RPBE gives TiMo intermetallic in Cmmm an electronic DOS in a window of about ±0.2 eV centered on the Fermi energy of 1.227 states/eV per atom and a Fermi-surface average of v_F of 4.327 10⁵ m/s.
DFT (LDA) predicts that a C2GeSi3(100) slab in I-4m2 (9.8 Å film) has an electronic DOS in a window of about ±0.2 eV centered on the Fermi energy of 0.126 states/eV per atom.
DFT-PBE gives the (111) surface of Pt in Fm-3m (6.8 Å film) an electronic DOS in a window of about ±0.2 eV centered on the Fermi energy of 2.091 states/eV per atom.
DFT-PBEsol predicts that a (111) film of Cu (about 10 Å thick, with Pd for the outermost Cu) has an electronic DOS in a window of about ±0.2 eV centered on the Fermi energy of 0.401 states/eV per atom.
DFT-PBEsol predicts that a D022 Ni3V(100) slab (3.5 Å film) has an electronic DOS in a window of about ±0.2 eV centered on the Fermi energy of 1.531 states/eV per atom.
PBE+D3(BJ) gives a sheet of ClOTi in Pmmn (1 layer) an electronic DOS in a window of about ±0.2 eV centered on the Fermi energy of 0.533 states/eV per atom.
DFT (LDA) gives a (110) slab of zirconium tantalum carbide ZrTaC2 in P4/mmm (4.6 Å film) an electronic DOS in a window of about ±0.2 eV centered on the Fermi energy of 0.319 states/eV per atom.
DFT-PBE gives the (110) surface of NbO in Pm-3m (9.9 Å film) an electronic DOS in a window of about ±0.2 eV centered on the Fermi energy of 0.607 states/eV per atom.
RPBE gives RuO2 in P42/mnm an electronic DOS in a window of about ±0.2 eV centered on the Fermi energy of 0.558 states/eV per atom.
DFT-PBEsol predicts that a (110) slab of lithium titanium oxide LiTiO2 in P4/mmm (10.5 Å film) has an electronic DOS in a window of about ±0.2 eV centered on the Fermi energy of 0.255 states/eV per atom.
AM05 predicts that a (001) film of nickel hydride NiH (about 7 Å thick) (remark: doubtful) has an electronic DOS in a window of about ±0.2 eV centered on the Fermi energy of 0.539 states/eV per atom.
DFT-PBEsol gives the (010) surface of FeCoNi in Imm2 (3.5 Å film) an electronic DOS in a window of about ±0.2 eV centered on the Fermi energy of 1.508 states/eV per atom, a spin polarisation of the electronic states near the Fermi level of -79.59 % and a highest spin moment of any atom of 2.784 Bohr magnetons.
DFT-PBEsol predicts that a (11-20) film of TaB2 (about 9 Å thick, with Nb for the outermost Ta) has an electronic DOS in a window of about ±0.2 eV centered on the Fermi energy of 0.303 states/eV per atom.
DFT-PBE predicts that a (010) film of PtSi (about 7 Å thick, with Pd for the outermost Pt) has an electronic DOS in a window of about ±0.2 eV centered on the Fermi energy of 0.393 states/eV per atom.
PBE+D2 gives a sheet of tetragonal FeTe (1 layer) (remark: doubtful) an electronic DOS in a window of about ±0.2 eV centered on the Fermi energy of 0.772 states/eV per atom and a spin polarisation of the electronic states near the Fermi level of 32.71 %.
DFT (LDA) predicts that a sheet of 2H-S2V (4 layers) has an electronic DOS in a window of about ±0.2 eV centered on the Fermi energy of 0.896 states/eV per atom, a spin polarisation of the electronic states near the Fermi level of -11.26 % and a highest spin moment of any atom of 0.358 Bohr magnetons.
DFT-PBE gives a (10-10) slab of hafnium zirconium carbide Hf2ZrC3 in P-3m1 (11.4 Å film) an electronic DOS in a window of about ±0.2 eV centered on the Fermi energy of 0.502 states/eV per atom.
DFT (LDA) predicts that the gold copper antimonide AuCuSb in Pmm2 has an electronic DOS in a window of about ±0.2 eV centered on the Fermi energy of 0.366 states/eV per atom.
DFT-r2SCAN gives the (100) surface of TaNbN2 in Imm2 (5.9 Å film) an electronic DOS in a window of about ±0.2 eV centered on the Fermi energy of 0.536 states/eV per atom.
DFT-PBEsol gives the (101) surface of C16 Zr2Ni in I4/mcm (4.0 Å film) an electronic DOS in a window of about ±0.2 eV centered on the Fermi energy of 1.204 states/eV per atom.
DFT (LDA) gives a (11-20) slab of titanium tantalum carbide TiTa3C3 in R3m (4.6 Å film) an electronic DOS in a window of about ±0.2 eV centered on the Fermi energy of 0.698 states/eV per atom.
WC predicts that a (110) slab of TiTaRu2 intermetallic in P4/mmm (4.3 Å film) has an electronic DOS in a window of about ±0.2 eV centered on the Fermi energy of 0.789 states/eV per atom.
PBE+D3(BJ) predicts that a sheet of ReSTe in P63mc (2 layers) has an electronic DOS in a window of about ±0.2 eV centered on the Fermi energy of 0.810 states/eV per atom.
DFT-PBEsol predicts that a (100) slab of MoFeAl intermetallic in I4mm (7.1 Å film) (remark: doubtful) has an electronic DOS in a window of about ±0.2 eV centered on the Fermi energy of 1.000 states/eV per atom.